Relaxed structures from a DFT study of these cases:
- trichloro(cyclopentadienyl)hafnium adsorbed on a full inhibitor layer of acetic acid (bound by AcOH + OH* → C2H3O2* + H2O; 6.7 per nm²) on amorphous HfO2 with 6.7 OH per nm²
- trichloro(cyclopentadienyl)hafnium adsorbed on a full inhibitor layer of acetic acid (bound by AcOH + OH* → C2H3O2* + H2O; 6.7 per nm²), less one molecule per cell, on amorphous HfO2 with 6.7 OH per nm²
- the reaction [C2H3O2]* + HfCpCl3 → Cl* + [C2H3O2]Hf(C5H5)Cl2* (HfCpCl3 = trichloro(cyclopentadienyl)hafnium) at a full inhibitor layer of acetic acid (bound by AcOH + OH* → C2H3O2* + H2O; 6.7 per nm²), less one molecule per cell, on amorphous HfO2 with 6.7 OH per nm²
- the reaction O-H* + HfCpCl3 → O-HfCl3* + CpH (HfCpCl3 = trichloro(cyclopentadienyl)hafnium) at a full inhibitor layer of acetic acid (bound by AcOH + OH* → C2H3O2* + H2O; 6.7 per nm²), less one molecule per cell, on amorphous HfO2 with 6.7 OH per nm²
- the reaction O-H* + HfCpCl3 → O-Hf(C5H5)Cl2* + HCl (HfCpCl3 = trichloro(cyclopentadienyl)hafnium) at a full inhibitor layer of acetic acid (bound by AcOH + OH* → C2H3O2* + H2O; 6.7 per nm²), less one molecule per cell, on amorphous HfO2 with 6.7 OH per nm²

They can include metastable forms and reference structures, such as a clean host or a free molecule. Learned potentials proposed many of the starting structures, and made any amorphous part.

A slab (C19Cl3H33Hf29O70), relaxed in r2SCAN+rVV10 with the first 49 atoms held:
154
Lattice="11.0452 0 0 -0.3012 10.8186 0 0 0 32.5" pbc="T T F"
H 3.936 6.808 6
O 4.147 7.473 6.655
H 0.503 1.544 7.021
H 2.618 3.776 7.005
O 1.034 0.885 7.479
O 1.971 3.436 7.627
H 6.892 8.544 7.691
O 1.544 9.102 7.869
O 9.528 8.735 8.066
Hf 3.057 7.979 8.209
H 4.377 10.627 8.22
O 2.018 6.307 8.3
O 4.565 9.685 8.312
O 6.901 8.257 8.61
Hf -0.088 9.996 8.559
O 10.165 4.413 8.75
Hf 2.333 1.742 8.914
O 4.261 1.958 8.916
Hf 1.026 4.792 8.981
H 6.879 6.044 8.958
O 9.872 0.572 9.287
O 6.962 5.309 9.578
O 7.571 2.533 9.751
Hf 8.725 8.243 9.782
O 1.72 0.124 9.932
Hf 5.617 9.168 10.042
O 1.548 3.061 10.13
Hf 8.717 4.309 10.109
O 3.958 7.954 10.117
Hf 5.618 2.347 10.356
O 9.403 6.454 10.389
O 10.53 9.066 10.431
O 5.564 0.263 10.567
Hf 8.797 1.012 10.78
O 7.66 9.826 10.836
O 0.983 5.385 10.872
O 5.046 4.194 10.951
O 6.887 7.56 10.973
O 9.74 2.813 11.216
Hf 6.206 5.764 11.69
O 1.466 8.172 11.661
Hf 0.733 10.249 11.7
Hf -0.152 6.857 11.828
Hf 0.517 3.438 11.92
O 7.726 4.499 11.956
O 4.279 2.079 12.061
O 6.846 1.814 12.203
Hf 3.387 7.977 12.179
O 5.192 9.052 12.168
O 9.948 0.174 12.227
O 0.981 1.485 12.329
O 4.171 6.111 12.336
O 2.793 10.162 12.536
O 10.302 5.021 12.555
Hf 5.194 0.309 12.67
Hf 4.013 4.003 12.691
O 9.391 8.08 12.802
Hf 7.399 8.691 12.764
O 2.134 3.872 13.339
O 6.759 6.823 13.464
O 6.691 10.448 13.519
Hf 7.352 3.122 13.681
O 5.623 4.143 13.723
O 0.385 9.875 13.692
Hf 10.686 1.05 13.939
O 0.427 6.824 13.905
O 10.925 3.107 14.197
O 3.021 8.12 14.224
O 8.747 1.716 14.294
O 4.254 0.411 14.516
Hf 10.266 5.1 14.523
Hf 2.192 10.041 14.626
O 8.284 4.696 14.665
Hf 10.138 8.58 14.885
O 7.908 8.683 14.869
O 1.501 1.153 15.04
O 6.431 1.781 15.229
Hf 7.869 0.121 15.258
Hf 1.763 3.155 15.28
Hf 7.439 6.675 15.338
O 9.573 10.537 15.275
Hf 1.932 6.81 15.399
O 3.527 5.573 15.509
O 9.434 6.716 15.471
O 0.871 4.997 15.729
O 1.002 8.622 15.792
O 3.658 2.955 16.083
Hf 4.774 1.307 16.243
O 5.742 7.758 16.174
O 5.746 9.989 16.161
O 2.943 10.435 16.636
Cl 6.499 4.584 16.727
C 5.509 8.863 16.729
O 9.495 8.687 17.038
O 0.95 2.756 17.26
O 8.047 0.472 17.424
Hf 3.945 4.999 17.354
O 2.564 6.771 17.501
H 0.599 0.146 17.561
C 2.682 0.127 17.706
H 9.775 5.337 17.723
O 7.886 7.285 17.759
C 8.817 8.188 17.944
O 6.03 1.247 17.975
H 0.927 9.4 17.99
H 8.451 3.025 18.105
C 4.962 8.9 18.115
O 3.313 1.04 18.248
O 0.491 7.032 18.23
H 4.108 8.236 18.196
C 1.06 10.463 18.17
C 7.163 0.779 18.273
C 1.311 3.374 18.296
O 2.152 4.324 18.272
H 4.717 9.909 18.429
O 5.111 6.057 18.547
C 1.673 6.957 18.482
O 4.494 3.392 18.715
C 9.363 4.975 18.654
H 5.713 8.477 18.783
C 8.659 3.764 18.863
Hf 6.923 5.611 19.187
H 9.116 9.831 19.188
H 0.912 10.74 19.212
C 9.115 8.75 19.302
H 10.908 2.368 19.502
H 10.142 8.467 19.535
C 0.767 2.956 19.621
C 7.416 0.538 19.73
C 4.887 3.43 19.907
C 9.457 5.637 19.893
H 3.258 6.733 19.935
C 2.242 7.115 19.859
H 6.937 10.298 19.932
H 8.444 0.764 20.004
H 1.538 2.344 20.095
H 9.957 6.571 20.064
H 2.262 8.183 20.1
H 8.444 8.436 20.092
C 8.354 3.681 20.24
H 6.715 1.112 20.33
H 0.578 3.824 20.251
O 5.808 4.204 20.308
H 3.924 1.612 20.449
H 1.591 6.628 20.584
H 7.803 2.901 20.731
C 4.261 2.53 20.924
C 8.818 4.848 20.869
Cl 6.554 7.212 21.01
H 3.395 3.056 21.334
H 4.944 2.344 21.75
H 8.692 5.099 21.911
H 4.898 6.184 22.084
Cl 3.919 5.713 22.802

A slab (C19Cl2H32Hf29O70), relaxed in r2SCAN+rVV10 with the first 49 atoms held:
152
Lattice="11.0452 0 0 -0.3012 10.8186 0 0 0 32.5" pbc="T T F"
H 3.936 6.808 6
O 4.147 7.473 6.655
H 0.503 1.544 7.021
H 2.618 3.776 7.005
O 1.034 0.885 7.479
O 1.971 3.436 7.627
H 6.892 8.544 7.691
O 1.544 9.102 7.869
O 9.528 8.735 8.066
Hf 3.057 7.979 8.209
H 4.377 10.627 8.22
O 2.018 6.307 8.3
O 4.565 9.685 8.312
O 6.901 8.257 8.61
Hf -0.088 9.996 8.559
O 10.165 4.413 8.75
Hf 2.333 1.742 8.914
O 4.261 1.958 8.916
Hf 1.026 4.792 8.981
H 6.879 6.044 8.958
O 9.872 0.572 9.287
O 6.962 5.309 9.578
O 7.571 2.533 9.751
Hf 8.725 8.243 9.782
O 1.72 0.124 9.932
Hf 5.617 9.168 10.042
O 1.548 3.061 10.13
Hf 8.717 4.309 10.109
O 3.958 7.954 10.117
Hf 5.618 2.347 10.356
O 9.403 6.454 10.389
O 10.53 9.066 10.431
O 5.564 0.263 10.567
Hf 8.797 1.012 10.78
O 7.66 9.826 10.836
O 0.983 5.385 10.872
O 5.046 4.194 10.951
O 6.887 7.56 10.973
O 9.74 2.813 11.216
Hf 6.206 5.764 11.69
O 1.466 8.172 11.661
Hf 0.733 10.249 11.7
Hf -0.152 6.857 11.828
Hf 0.517 3.438 11.92
O 7.726 4.499 11.956
O 4.279 2.079 12.061
O 6.846 1.814 12.203
Hf 3.387 7.977 12.179
O 5.192 9.052 12.168
O 9.949 0.174 12.226
O 0.982 1.485 12.33
O 4.171 6.111 12.335
O 2.793 10.162 12.536
O 10.303 5.021 12.556
Hf 5.195 0.309 12.669
Hf 4.013 4.003 12.69
O 9.391 8.079 12.803
Hf 7.399 8.69 12.765
O 2.134 3.873 13.338
O 6.76 6.823 13.464
O 6.691 10.448 13.519
Hf 7.354 3.124 13.681
O 5.623 4.142 13.722
O 0.386 9.873 13.693
Hf 10.685 1.049 13.938
O 0.428 6.824 13.906
O 10.925 3.106 14.196
O 3.022 8.122 14.224
O 8.746 1.715 14.291
O 4.253 0.413 14.515
Hf 10.267 5.1 14.524
Hf 2.193 10.041 14.626
O 8.288 4.695 14.663
Hf 10.137 8.58 14.888
O 7.909 8.685 14.869
O 1.5 1.151 15.04
O 6.432 1.783 15.233
Hf 7.869 0.12 15.258
Hf 1.762 3.152 15.275
Hf 7.439 6.675 15.342
O 9.575 10.538 15.276
Hf 1.93 6.81 15.397
O 3.529 5.577 15.505
O 9.435 6.715 15.472
O 0.874 4.994 15.73
O 1.004 8.62 15.796
O 3.659 2.959 16.082
Hf 4.777 1.309 16.242
O 5.741 7.76 16.17
O 5.743 9.992 16.155
O 2.941 10.44 16.637
Cl 6.499 4.608 16.722
C 5.504 8.866 16.723
O 9.502 8.689 17.035
O 0.948 2.759 17.253
Hf 3.944 4.988 17.341
O 8.047 0.47 17.423
O 2.547 6.751 17.504
H 0.59 0.125 17.551
C 2.674 0.133 17.703
H 9.711 5.306 17.762
O 7.886 7.297 17.758
C 8.82 8.193 17.943
O 6.023 1.224 17.977
H 0.935 9.392 17.996
C 4.95 8.902 18.106
O 3.296 1.052 18.245
H 8.347 3.027 18.187
H 4.106 8.226 18.189
C 1.055 10.459 18.167
C 7.162 0.77 18.273
C 1.305 3.365 18.297
O 2.171 4.293 18.296
O 0.479 7.002 18.254
H 4.694 9.91 18.416
O 5.082 6.065 18.541
C 1.664 6.93 18.491
O 4.545 3.39 18.705
C 9.302 4.965 18.702
H 5.706 8.494 18.779
C 8.577 3.77 18.935
Hf 6.876 5.653 19.233
H 9.136 9.838 19.183
H 0.9 10.742 19.206
C 9.127 8.757 19.299
H 10.856 2.382 19.463
H 10.152 8.465 19.528
C 0.721 2.955 19.608
C 7.422 0.544 19.731
C 4.866 3.454 19.918
C 9.423 5.64 19.932
C 2.243 7.09 19.867
H 6.96 10.303 19.943
H 8.448 0.79 19.999
H 3.244 6.669 19.95
H 1.468 2.332 20.105
H 9.938 6.57 20.084
H 2.316 8.163 20.077
H 8.455 8.448 20.09
H 0.523 3.827 20.231
H 6.714 1.114 20.327
C 8.284 3.711 20.316
H 3.873 1.634 20.414
O 5.73 4.262 20.369
H 1.563 6.656 20.598
H 7.724 2.946 20.821
C 4.208 2.542 20.908
C 8.778 4.877 20.925
Cl 6.537 7.278 20.99
H 3.335 3.066 21.307
H 4.874 2.336 21.744
H 8.662 5.148 21.963

A slab (C14H28Hf28O70), relaxed in r2SCAN+rVV10 with the first 49 atoms held:
140
Lattice="11.0452 0 0 -0.3012 10.8186 0 0 0 30" pbc="T T F"
H 3.936 6.808 6
O 4.147 7.473 6.655
H 0.503 1.544 7.021
H 2.618 3.776 7.005
O 1.034 0.885 7.479
O 1.971 3.436 7.627
H 6.892 8.544 7.691
O 1.544 9.102 7.87
O 9.528 8.735 8.066
Hf 3.057 7.979 8.209
H 4.377 10.627 8.22
O 2.018 6.307 8.3
O 4.565 9.685 8.312
O 6.901 8.257 8.61
Hf -0.088 9.996 8.559
O 10.165 4.413 8.75
Hf 2.333 1.742 8.914
O 4.261 1.958 8.916
Hf 1.026 4.792 8.981
H 6.879 6.044 8.958
O 9.872 0.572 9.287
O 6.962 5.309 9.578
O 7.571 2.533 9.751
Hf 8.725 8.243 9.782
O 1.72 0.124 9.932
Hf 5.617 9.168 10.042
O 1.548 3.061 10.13
Hf 8.717 4.309 10.109
O 3.958 7.954 10.117
Hf 5.618 2.347 10.356
O 9.403 6.454 10.389
O 10.53 9.066 10.431
O 5.564 0.263 10.567
Hf 8.797 1.012 10.78
O 7.66 9.826 10.836
O 0.983 5.385 10.872
O 5.046 4.194 10.951
O 6.887 7.56 10.973
O 9.74 2.813 11.216
Hf 6.206 5.764 11.69
O 1.466 8.172 11.661
Hf 0.733 10.249 11.7
Hf -0.152 6.857 11.828
Hf 0.517 3.438 11.92
O 7.726 4.499 11.956
O 4.279 2.079 12.061
O 6.846 1.814 12.203
Hf 3.387 7.977 12.179
O 5.192 9.052 12.168
O 9.976 0.176 12.215
O 1 1.495 12.327
O 4.173 6.111 12.334
O 2.8 10.16 12.548
O 10.299 5.015 12.573
Hf 5.199 0.302 12.662
Hf 4.012 3.999 12.677
O 9.395 8.093 12.784
Hf 7.392 8.681 12.78
O 2.133 3.882 13.323
O 6.76 6.823 13.467
O 6.682 10.456 13.508
Hf 7.347 3.114 13.694
O 5.604 4.129 13.741
O 0.403 9.894 13.685
Hf 10.723 1.05 13.934
O 0.43 6.821 13.899
O 8.776 1.705 14.223
O -0.087 3.097 14.223
O 3.006 8.103 14.23
O 4.303 0.37 14.534
Hf 10.229 5.08 14.543
Hf 2.209 10.05 14.631
O 8.255 4.63 14.791
Hf 10.119 8.604 14.861
O 7.93 8.745 14.87
O 1.562 1.172 15.037
Hf 7.931 0.118 15.221
O 6.482 1.816 15.252
Hf 1.774 3.192 15.259
O 9.631 10.56 15.299
O 3.372 5.5 15.437
Hf 7.41 6.601 15.387
O 9.421 6.73 15.379
Hf 1.85 6.845 15.387
O 0.808 4.999 15.757
O 0.989 8.674 15.762
O 3.78 2.884 16.003
O 5.663 7.859 16.062
O 5.806 10.066 16.214
Hf 4.895 1.199 16.264
O 6.245 5.201 16.507
C 5.675 8.893 16.745
O 3.033 10.362 16.686
Hf 4.308 4.695 16.933
O 9.699 8.609 17.121
H 6.849 4.728 17.163
O 8.204 0.627 17.292
O 1.077 2.747 17.265
O 7.919 7.264 17.408
H 0.725 0.139 17.643
O 1.945 7.035 17.571
C 2.813 0.135 17.731
C 8.924 7.927 17.824
O 6.186 1.233 18.034
O 2.535 4.182 18.128
H 1.086 9.417 18.116
C 7.408 0.975 18.207
O 3.464 1.084 18.2
C 1.568 3.381 18.238
O 3.967 6.357 18.203
C 5.576 8.868 18.241
C 1.205 10.491 18.255
C 2.824 6.856 18.444
O 7.445 4.102 18.548
O 5.24 3.791 18.612
H 5.54 7.854 18.615
H 4.703 9.443 18.56
H 6.45 9.385 18.639
C 6.391 3.923 19.173
C 9.182 7.855 19.308
H 1.08 10.81 19.288
H 9.507 6.839 19.544
C 7.979 1.062 19.593
H 0.19 2.436 19.58
C 0.968 3.194 19.598
H 9.95 8.566 19.606
H 8.705 0.263 19.74
H 8.505 2.015 19.67
H 0.543 4.146 19.924
C 2.535 7.251 19.86
H 8.259 8.027 19.863
H 1.525 7.639 19.963
H 3.26 8.003 20.18
H 7.195 1.026 20.346
H 1.759 2.924 20.298
H 2.677 6.377 20.497
C 6.373 3.882 20.679
H 5.784 3.03 21.02
H 5.867 4.783 21.033
H 7.379 3.849 21.088

A slab (C19Cl3H33Hf29O70), relaxed in r2SCAN+rVV10 with the first 49 atoms held:
154
Lattice="11.0452 0 0 -0.3012 10.8186 0 0 0 32.5" pbc="T T F"
H 3.936 6.808 6
O 4.147 7.473 6.655
H 0.503 1.544 7.021
H 2.618 3.776 7.005
O 1.034 0.885 7.479
O 1.971 3.436 7.627
H 6.892 8.544 7.691
O 1.544 9.102 7.869
O 9.528 8.735 8.066
Hf 3.057 7.979 8.209
H 4.377 10.627 8.22
O 2.018 6.307 8.3
O 4.565 9.685 8.312
O 6.901 8.257 8.61
Hf -0.088 9.996 8.559
O 10.165 4.413 8.75
Hf 2.333 1.742 8.914
O 4.261 1.958 8.916
Hf 1.026 4.792 8.981
H 6.879 6.044 8.958
O 9.872 0.572 9.287
O 6.962 5.309 9.578
O 7.571 2.533 9.751
Hf 8.725 8.243 9.782
O 1.72 0.124 9.932
Hf 5.617 9.168 10.042
O 1.548 3.061 10.13
Hf 8.717 4.309 10.109
O 3.958 7.954 10.117
Hf 5.618 2.347 10.356
O 9.403 6.454 10.389
O 10.53 9.066 10.431
O 5.564 0.263 10.567
Hf 8.797 1.012 10.78
O 7.66 9.826 10.836
O 0.983 5.385 10.872
O 5.046 4.194 10.951
O 6.887 7.56 10.973
O 9.74 2.813 11.216
Hf 6.206 5.764 11.69
O 1.466 8.172 11.661
Hf 0.733 10.249 11.7
Hf -0.152 6.857 11.828
Hf 0.517 3.438 11.92
O 7.726 4.499 11.956
O 4.279 2.079 12.061
O 6.846 1.814 12.203
Hf 3.387 7.977 12.179
O 5.192 9.052 12.168
O 9.948 0.159 12.225
O 0.981 1.475 12.307
O 4.187 6.11 12.331
O 2.787 10.153 12.545
Hf 5.207 0.302 12.649
O 10.299 5.029 12.583
Hf 4.029 4.015 12.71
O 9.404 8.077 12.784
Hf 7.412 8.694 12.772
O 2.127 3.837 13.262
O 6.782 6.838 13.45
Hf 7.404 3.144 13.646
O 6.672 10.448 13.551
O 5.658 4.132 13.733
O 0.394 9.863 13.689
Hf 10.708 1.042 13.923
O 0.432 6.832 13.943
O 10.933 3.095 14.167
O 2.995 8.087 14.227
O 8.776 1.699 14.25
O 4.277 0.336 14.521
Hf 10.232 5.097 14.554
Hf 2.182 10.047 14.638
O 8.252 4.655 14.804
Hf 10.147 8.604 14.901
O 7.976 8.771 14.851
O 1.537 1.151 14.999
O 6.51 1.799 15.156
Hf 1.768 3.172 15.192
O 3.384 5.375 15.243
Hf 7.936 0.111 15.251
O 9.639 10.573 15.318
Hf 7.413 6.653 15.368
O 9.43 6.739 15.422
Hf 1.881 6.804 15.423
O 0.833 4.93 15.726
O 5.621 8.075 15.746
O 1.086 8.708 15.811
O 3.731 2.901 15.858
Hf 4.92 1.301 16.116
O 5.772 10.195 16.393
O 6.161 5.444 16.563
C 5.546 8.928 16.636
Hf 4.243 4.779 16.904
O 3.005 10.711 16.851
O 9.712 8.681 17.099
O 1.141 2.68 17.272
O 7.829 7.483 17.325
O 8.164 0.647 17.387
O 2.985 6.631 17.401
H 6.633 5.326 17.463
O 0.822 6.772 17.605
C 8.862 8.075 17.788
Cl 5.684 2.832 17.968
C 5.23 8.551 18.045
H 1.101 9.385 18.035
H 0.945 0.227 18.085
C 2.705 10.77 18.092
O 2.663 4.026 18.171
C 1.912 6.663 18.172
H 5.218 7.477 18.151
C 1.643 3.279 18.254
H 4.247 8.926 18.328
C 1.356 10.333 18.518
C 7.841 0.793 18.583
H 5.978 8.984 18.707
O 3.868 0.423 18.897
O 4.803 5.438 18.926
O 7.028 5.303 19.015
O 6.713 0.411 19.058
H 9.815 1.337 19.129
C 9.026 8.05 19.278
C 8.802 1.482 19.495
H 8.576 2.553 19.45
C 5.928 5.549 19.542
C 1.01 3.115 19.604
H -0.009 3.503 19.559
C 2.054 6.629 19.647
H 8.878 7.029 19.63
H 10.003 8.431 19.565
H 1.271 10.289 19.6
H 8.244 8.655 19.745
H 0.943 2.054 19.851
H 2.821 5.914 19.936
H 2.401 7.61 19.98
H 3.947 3.09 20.095
H 1.09 6.421 20.106
H 1.57 3.644 20.37
H 8.691 1.135 20.522
Hf 5.264 0.285 20.559
H 6.564 3.139 20.603
C 4.43 2.596 20.925
H 5.574 7.106 20.94
C 5.845 6.047 20.958
C 5.824 2.617 21.188
Cl 3.407 9.409 21.296
H 5.058 5.523 21.502
H 6.799 5.94 21.469
Cl 6.665 9.738 21.611
C 3.815 1.791 21.908
H 2.768 1.536 21.961
C 6.061 1.833 22.338
C 4.823 1.31 22.777
H 7.022 1.624 22.78
H 4.68 0.623 23.596

A slab (C19Cl3H33Hf29O70), relaxed in r2SCAN+rVV10 with the first 49 atoms held:
154
Lattice="11.0452 0 0 -0.3012 10.8186 0 0 0 32.5" pbc="T T F"
H 3.936 6.808 6
O 4.147 7.473 6.655
H 0.503 1.544 7.021
H 2.618 3.776 7.005
O 1.034 0.885 7.479
O 1.971 3.436 7.627
H 6.892 8.544 7.691
O 1.544 9.102 7.869
O 9.528 8.735 8.066
Hf 3.057 7.979 8.209
H 4.377 10.627 8.22
O 2.018 6.307 8.3
O 4.565 9.685 8.312
O 6.901 8.257 8.61
Hf -0.088 9.996 8.559
O 10.165 4.413 8.75
Hf 2.333 1.742 8.914
O 4.261 1.958 8.916
Hf 1.026 4.792 8.981
H 6.879 6.044 8.958
O 9.872 0.572 9.287
O 6.962 5.309 9.578
O 7.571 2.533 9.751
Hf 8.725 8.243 9.782
O 1.72 0.124 9.932
Hf 5.617 9.168 10.042
O 1.548 3.061 10.13
Hf 8.717 4.309 10.109
O 3.958 7.954 10.117
Hf 5.618 2.347 10.356
O 9.403 6.454 10.389
O 10.53 9.066 10.431
O 5.564 0.263 10.567
Hf 8.797 1.012 10.78
O 7.66 9.826 10.836
O 0.983 5.385 10.872
O 5.046 4.194 10.951
O 6.887 7.56 10.973
O 9.74 2.813 11.216
Hf 6.206 5.764 11.69
O 1.466 8.172 11.661
Hf 0.733 10.249 11.7
Hf -0.152 6.857 11.828
Hf 0.517 3.438 11.92
O 7.726 4.499 11.956
O 4.279 2.079 12.061
O 6.846 1.814 12.203
Hf 3.387 7.977 12.179
O 5.192 9.052 12.168
O 9.98 0.182 12.211
O 1.004 1.501 12.332
O 4.172 6.111 12.333
O 2.798 10.158 12.54
O 10.294 5.013 12.576
Hf 5.199 0.301 12.658
Hf 4.012 3.997 12.678
O 9.393 8.101 12.782
Hf 7.392 8.683 12.779
O 2.137 3.895 13.343
O 6.768 6.825 13.47
O 6.681 10.459 13.507
Hf 7.356 3.119 13.672
O 5.618 4.146 13.716
O 0.401 9.903 13.686
Hf 10.72 1.052 13.934
O 0.428 6.822 13.897
O 8.774 1.71 14.217
O 10.956 3.097 14.229
O 3 8.107 14.229
O 4.291 0.381 14.514
Hf 10.231 5.082 14.546
Hf 2.211 10.045 14.628
O 8.258 4.608 14.842
Hf 10.119 8.613 14.864
O 7.918 8.745 14.877
O 1.559 1.172 15.054
Hf 7.917 0.132 15.224
O 6.473 1.843 15.236
Hf 1.765 3.183 15.273
O 9.614 10.565 15.291
Hf 7.409 6.65 15.403
O 9.416 6.737 15.363
Hf 1.842 6.857 15.405
O 3.402 5.579 15.516
O 0.815 5.004 15.753
O 0.981 8.684 15.758
O 3.793 2.942 15.977
O 5.687 7.844 16.14
Hf 4.864 1.211 16.243
O 5.792 10.06 16.198
O 6.25 5.144 16.446
H 6.858 4.39 16.473
O 3.049 10.323 16.676
C 5.681 8.911 16.785
Hf 4.296 4.722 16.985
O 9.693 8.63 17.1
O 8.169 0.659 17.288
O 1.083 2.772 17.29
O 7.953 7.248 17.429
O 1.904 7.046 17.581
H 0.717 0.176 17.729
C 2.801 0.151 17.679
C 8.933 7.958 17.832
O 3.405 1.173 18.049
O 6.145 1.309 17.963
H 1.098 9.426 18.099
C 7.363 1.048 18.182
O 2.576 4.155 18.171
O 3.929 6.391 18.224
C 1.627 3.324 18.284
C 5.6 8.933 18.275
C 1.23 10.492 18.266
C 2.788 6.91 18.46
H 6.532 9.368 18.644
H 4.803 9.595 18.622
O 5.25 3.884 18.719
H 5.489 7.935 18.679
C 9.19 7.966 19.315
H 1.19 10.768 19.318
H 8.926 0.928 19.635
C 7.871 1.18 19.577
H 0.229 2.43 19.643
H 9.769 7.07 19.558
H 9.769 8.84 19.603
C 1.167 2.98 19.663
H 7.703 2.192 19.948
C 2.517 7.375 19.852
H 8.258 7.913 19.877
C 5.207 3.837 19.981
H 1.496 7.727 19.959
H 1.949 2.36 20.114
H 5.297 5.965 20.145
H 3.206 8.184 20.113
H 7.3 0.518 20.235
H 1.067 3.885 20.262
H 2.716 6.556 20.546
O 4.964 2.758 20.59
C 5.498 5.087 20.751
Cl 3.653 10.785 20.944
H 6.557 5.062 21.019
H 4.945 5.109 21.688
Hf 5.143 1.593 22.352
H 2.911 3.85 22.437
Cl 7.224 2.863 22.568
H 2.026 1.338 22.739
C 3.304 3.12 23.129
Cl 6.131 10.525 23.099
C 2.831 1.797 23.289
C 4.396 3.305 24.007
H 4.999 4.194 24.101
C 3.636 1.162 24.262
H 3.557 0.132 24.575
C 4.604 2.094 24.705
H 5.395 1.899 25.412

A slab (C19Cl3H33Hf29O70), relaxed in r2SCAN+rVV10 with the first 49 atoms held:
154
Lattice="11.0452 0 0 -0.3012 10.8186 0 0 0 32.5" pbc="T T F"
H 3.936 6.808 6
O 4.147 7.473 6.655
H 0.503 1.544 7.021
H 2.618 3.776 7.005
O 1.034 0.885 7.479
O 1.971 3.436 7.627
H 6.892 8.544 7.691
O 1.544 9.102 7.869
O 9.528 8.735 8.066
Hf 3.057 7.979 8.209
H 4.377 10.627 8.22
O 2.018 6.307 8.3
O 4.565 9.685 8.312
O 6.901 8.257 8.61
Hf -0.088 9.996 8.559
O 10.165 4.413 8.75
Hf 2.333 1.742 8.914
O 4.261 1.958 8.916
Hf 1.026 4.792 8.981
H 6.879 6.044 8.958
O 9.872 0.572 9.287
O 6.962 5.309 9.578
O 7.571 2.533 9.751
Hf 8.725 8.243 9.782
O 1.72 0.124 9.932
Hf 5.617 9.168 10.042
O 1.548 3.061 10.13
Hf 8.717 4.309 10.109
O 3.958 7.954 10.117
Hf 5.618 2.347 10.356
O 9.403 6.454 10.389
O 10.53 9.066 10.431
O 5.564 0.263 10.567
Hf 8.797 1.012 10.78
O 7.66 9.826 10.836
O 0.983 5.385 10.872
O 5.046 4.194 10.951
O 6.887 7.56 10.973
O 9.74 2.813 11.216
Hf 6.206 5.764 11.69
O 1.466 8.172 11.661
Hf 0.733 10.249 11.7
Hf -0.152 6.857 11.828
Hf 0.517 3.438 11.92
O 7.726 4.499 11.956
O 4.279 2.079 12.061
O 6.846 1.814 12.203
Hf 3.387 7.977 12.179
O 5.192 9.052 12.168
O 9.985 0.179 12.205
O 1.005 1.505 12.335
O 4.167 6.111 12.333
O 2.79 10.155 12.541
O 10.296 5.013 12.578
Hf 5.216 0.311 12.667
Hf 4.014 3.997 12.674
O 9.393 8.093 12.786
Hf 7.393 8.671 12.78
O 2.146 3.896 13.361
O 6.757 6.821 13.478
O 6.694 10.444 13.502
Hf 7.346 3.119 13.68
O 5.61 4.171 13.722
O 0.395 9.894 13.686
Hf 10.713 1.049 13.93
O 0.422 6.82 13.907
O 8.778 1.713 14.201
O 10.951 3.097 14.227
O 2.991 8.101 14.234
O 4.279 0.367 14.508
Hf 10.225 5.081 14.546
Hf 2.202 10.045 14.627
O 8.245 4.626 14.842
Hf 10.113 8.608 14.869
O 7.92 8.734 14.88
O 1.545 1.167 15.053
O 6.432 1.796 15.085
Hf 7.921 0.129 15.214
Hf 1.755 3.166 15.276
O 9.612 10.558 15.286
Hf 7.404 6.629 15.407
O 9.411 6.733 15.377
Hf 1.834 6.859 15.414
O 3.417 5.606 15.603
O 0.815 4.988 15.755
O 0.98 8.686 15.773
O 3.766 2.945 16.054
O 5.699 7.948 16.111
Hf 4.883 1.239 16.217
O 5.848 10.16 16.329
O 6.209 5.219 16.615
O 3.045 10.393 16.666
C 5.692 8.96 16.828
O 8.245 1.025 17.137
Hf 4.248 4.738 17.086
O 9.651 8.638 17.115
O 1.112 2.769 17.307
H 6.806 4.859 17.284
O 7.947 7.205 17.441
O 1.772 6.994 17.583
O 6.279 1.893 17.7
C 7.542 1.888 17.731
H 8.745 3.607 17.664
C 2.958 0.134 17.78
C 8.899 7.96 17.848
H 0.895 0.316 17.954
O 3.707 1.034 18.215
H 1.16 9.498 18.174
C 1.541 3.384 18.321
O 2.561 4.132 18.298
O 3.803 6.435 18.299
C 5.532 8.907 18.307
C 8.279 2.983 18.437
C 1.388 10.536 18.415
C 2.632 6.892 18.493
H 4.528 9.243 18.575
H 5.675 7.901 18.684
H 6.217 9.617 18.775
O 5.237 4.141 18.929
H 9.081 2.549 19.027
H 7.621 3.575 19.066
C 9.087 8.034 19.339
H 1.42 10.742 19.484
C 0.785 3.274 19.605
H 0.038 4.075 19.613
H 9.956 8.639 19.59
H 0.264 2.321 19.67
H 9.192 7.025 19.743
H 8.201 8.477 19.798
C 2.262 7.308 19.879
H 1.288 7.788 19.899
C 5.21 3.855 20.15
H 3.024 7.969 20.297
H 1.449 3.401 20.455
H 2.242 6.412 20.504
Cl 7.586 0.459 20.588
O 5.679 2.758 20.576
H 4.603 5.829 20.71
C 4.642 4.83 21.132
H 3.631 4.489 21.372
Cl 3.163 1.566 21.619
Cl 4.622 9.571 21.639
Hf 5.558 1.085 21.819
H 5.216 4.811 22.057
H 7.088 3.517 23.139
H 8.332 1.156 23.314
C 6.648 2.598 23.496
C 7.311 1.353 23.594
C 5.309 2.415 23.909
H 4.532 3.162 23.916
C 6.38 0.399 24.061
H 6.266 10.165 24.199
C 5.141 1.054 24.254
H 4.216 0.59 24.557
